First-principles data

At the HSE06 level, rhombohedral LiIrF₆(10-10) (space group R-3, rhombohedral) (d_slab = 4.5 Å) shows a net magnetization of 0.25 μ_B/atom.
At the r2SCAN level, NbMoSi2C4 (space group P3m1) shows a mean density of states in a window of roughly ±0.4 eV centred on EF of 0.443 states/eV per atom.
According to PBEsol, orthorhombic ZrCr₅MoP₄ (space group Amm2, orthorhombic) has a mean bond length at the Mo site for 4-fold coordination of 2.435 Å.
According to DD-RSH-CAM, LiPbBr3 (space group P21/m) has a calculated largest energy gap near the Fermi level of 4.976 eV and a calculated HOMO-LUMO energy gap ΔEHL of 4.976 eV.
According to rVV10, triclinic Ta₃Re₃S₁₁Cl (space group P1, triclinic) (dopants on nearby sites) (remark: doubtful: the reference from which the result counts may be unsound) has an E_int of the pair (< 0 for attraction) of 0.692 eV.
According to PBEsol, cubic ZrBi(001) (space group P2₁3, cubic) (d_slab = 11.5 Å) has a work function of 3.96 eV.
At the r²SCAN+rVV10 level, trigonal PdFeTe₂(11-20) (space group P-3m1, trigonal) (d_slab = 8.0 Å) shows a mean density of states in a window of roughly ±0.2 eV centred on EF of 0.727 states/eV per atom, a spin polarization near EF of 29.30 % and a maximum local spin moment of 3.292 μB.
According to PBEsol, tetragonal Sc₄ZrRh₅(110) (space group P4/mmm, tetragonal) (d_slab = 6.8 Å) has a work function of 4.14 eV.
According to HSE06, perovskite LuGaO₃(100) (d_slab = 11.0 Å) has a calculated energy band gap of 4.18 eV.
According to mTASK, a neutral In-on-Sc antisite (site 1 of 4) in YSc4InN6 (space group P3m1) (36-atom cell) has a calculated largest energy gap near the Fermi level of 1.483 eV and a calculated HOMO-LUMO energy gap ΔEHL of 1.483 eV.
At the HSE06 level, cubic MgLaCuZn(110) (space group F-43m, cubic) (d_slab = 12.2 Å) (remark: doubtful: it includes the strain energy of another functional's geometry) shows a surface formation energy of 0.97 J/m^2.
According to HSE06, neutral antisite Ge on the Ti sublattice (Ge_Ti) (site 1 of 2) in orthorhombic Ti₃Pt₃Ge₂Si (space group Imm2, orthorhombic) (36-atom cell, μi = μi(pure element)) (remark: doubtful: it includes the strain energy of another functional's geometry) has an E_f of 2.58 eV.
According to WC, the (10-10) surface of RbNiBr3 (space group P63/mmc) (6.3 Å film) (remark: not the ground state) has a net magnetization of 0.40 μ_B/atom.
At the r2SCAN level, a Cl atom occupying a Se lattice site (Cl_Se) in hexagonal Zr₃Ti₃CoSe₂ (space group P-62m, hexagonal) (8.33% Cl-doped) shows a mean density of states in a window of roughly ±0.4 eV centred on EF of 0.730 states/eV per atom.
According to SevenNet-l3i5 (machine-learned potential), orthorhombic Ni₁₀Al₂SeS₃ (space group Amm2, orthorhombic) (remark: doubtful: it includes the strain energy of another functional's geometry) has an E_mix (ref. Ni₅AlSe₂ and Ni₅AlS₂, both I4/mmm) of -0.525 meV/atom.
According to PBEsol, HgPb3Te4 (space group Pm-3m) (remark: doubtful) has a mean density of states in a window of roughly ±0.4 eV centred on EF of 0.407 states/eV per atom.
According to HSE06, Zr substituting for Ta (4-fold site) in Ta10Ge5Si (space group F222) (1 in 20) has a mean density of states in a window of roughly ±0.4 eV centred on EF of 0.269 states/eV per atom.
At the PBEsol level, a neutral Ge vacancy (next to 4 Ni, 1 Pd and 4 Rh) in RhPdNi2Ge2 (space group P4mm) (24-atom cell, from the pure elements) shows an E_f of 3.84 eV.
At the HSE06 level, a neutral Ni vacancy defect (v_Ni) (next to 6 Ge, 3 Ni and 4 Pt) in trigonal Pt₃Ni₄Ge₄ (space group P3m1, trigonal) (calculated in a cell of 33 atoms) shows a mean density of states in a window of roughly ±0.4 eV centred on EF of 0.308 states/eV per atom.
According to HSEsol, triclinic AuGaBrI₃ (space group P1, triclinic) has an electron band mass of 0.38 mₑ.
At the PBEsol level, tetragonal Co₃Ag₂Cu₂ (space group I4mm, tetragonal) shows a ΔEf of 0.24 eV/atom.
According to r²SCAN+D3(BJ)-ATM, the (10-11) surface of hcp Al (space group P63/mmc) (15.3 Å film) has a work function of 4.24 eV. In experiments on Al (Fm-3m), the work function is 4.1 eV (metal in Al-SiO2-Si contact).
According to r2SCAN, a Sn atom occupying a Ga lattice site (Sn_Ga) (12-fold site) in cubic Y₄PtGa₁₂ (space group Im-3m, cubic) (1-in-24 replacement) (remark: doubtful) has an energy of substitution of 0.70 eV.
At the HSE06 level, a Na atom occupying a Hf lattice site (Na_Hf) in tetragonal Co₂HfSi₂ (space group I4/mmm, tetragonal) (1-in-5 replacement) (remark: doubtful: it includes the strain energy of another functional's geometry) shows an energy of substitution of 3.00 eV.